Computed values

DFT (LDA) run on ordered PbMo₀.₅W₀.₅O₄ (#82) finished: mean electron mass = 1.07 m_e
DFT-PBE run on ZnSe (I-4m2), In substituting for Zn, under -1% of biaxial strain in the (001) plane, 6.25% In finished: lattice constant a = 4.012 Å, lattice constant c = 5.911 Å, mean distance from the doped site to its 4 nearest neighbours = 2.722 Å, change in volume per atom = 2.019 %
DFT (r2SCAN) run on CoNiIn₂ (110) (#123), 4.4 Å thick film finished: net moment = 0.5 μB/atom
SevenNet-l3i5 (machine-learned potential) run on CoNiSi₄ (110) (#141), 5.7 Å thick film finished: surface energy = 1.4 J/m2